DFT results

Within r2SCAN, an O atom (bonded to 1 In, 1 Ga and 2 Zn; 3.10 Å from the defect) at interstitial H (charge -1; as a hydroxyl; nearest metals Ga at 2.6 Å, Zn at 2.6 Å, Zn at 2.7 Å, In at 3.0 Å and Ga at 3.2 Å) in InGaZnO4 in the amorphous phase (remark: such values missed their lab check; a learned potential made the glass; it may ionize in a larger cell; metals trap two of the electrons, and in HSE06 such forms are almost never as stable as charge +1; includes a lasting rearrangement of the glass) is found to have a C_Q (e²qQ/h) of ¹⁷O of -2.81 MHz and an asymmetry η_Q of the quadrupole coupling tensor of 0.87.